{"compound": "ordered Zr2Sn0.5Si0.5C", "space_group": "No. 187", "method": "r2SCAN", "remark": "metallic, and in good metals electrons carry most of the heat", "bulk over shear modulus": 1.57, "longitudinal sound speed [km/s]": 6.48, "transverse sound speed [km/s]": 3.81, "mean sound speed [km/s]": 4.22, "Debye temperature [K]": 487, "minimum lattice thermal conductivity [W/(m K)]": 1.2}
{"compound": "CrDy6Si2S14", "space_group": "No. 1", "method": "r2SCAN", "distance to the next valence band of its spin [eV]": 1.27}
{"compound": "Cr4Mn", "space_group": "C2/m", "method": "r2SCAN", "mean Bader basin volume (Cr) [Å³]": 13.4, "mean Bader basin volume (Mn) [Å³]": 13.7}
{"compound": "Ba2CaCu2CdO6", "space_group": "P4/mmm", "method": "r2SCAN", "electron effective mass [electron masses]": 0.99}
{"compound": "Ru2ReN10H30Cl10", "space_group": "No. 12", "method": "r2SCAN+rVV10", "electrons per atom (filled shells, H 1s)": 0.5, "band centre from the valence band top (filled shells, H 1s) [eV]": -7.88, "electrons per atom (filled shells, Cl 3p)": 5.5, "band centre from the valence band top (filled shells, Cl 3p) [eV]": -3.05}
{"compound": "Zr7Te", "space_group": "Fm-3m", "method": "r2SCAN", "unscreened plasma energy of free electrons [eV]": 4.80, "lowest plasmon [eV]": 17.07, "plasmonic quality −ε1/ε2 at 633 nm": 0.15, "sunlight absorbed by an opaque piece [%]": 37, "daylight through a 10 nm film [%]": 21, "mean interband ε2 from 800 to 2500 nm": 43}
{"compound": "PdRh9Nb2", "space_group": "No. 123", "method": "r2SCAN", "mean Bader basin volume (Nb) [Å³]": 11.7, "mean Bader basin volume (Rh) [Å³]": 14.9, "mean Bader basin volume (Pd) [Å³]": 14.4}
{"compound": "GdKGe2O6", "space_group": "No. 15", "method": "r2SCAN", "formation energy [eV per atom]": -2.40}